Calculated properties

Compound & Case & Functional & Remark & net areal density of Ir atoms added per cycle at 200 °C [atoms/nm²] \\
\hline
Ir(CH2CHCH2)(CO)3/O2 thermal ALD process for Ir on Ir(211) & doses: 10 Pa for 2 s then 100 Pa for 10 s, with 5 s purges & a mean-field microkinetic model on r2SCAN+rVV10//rev-vdW-DF2 (worse than guessing on published processes) & this model missed its lab check; every site acts as a step edge in the model; the precursor already loosens a ligand as it lands; the model has no sink for the precursor's carbon, so any that stays limits growth; crowding rests on a rough rule; self-limited growth, with solid C favoured; growth that counts as self-limited may still rise with the dose & 0.61 \\